Calculated properties

With PET-OMat-S (machine-learned potential), we obtain for ZrPdSi (P6$_{3}$mc, #186) a mean atomic volume of 17.2 A^3/atom. Calculations on TaAg3Al2 (P63/mmc) with SOGGA11 yield a mean atomic volume of 17.7 A^3/atom.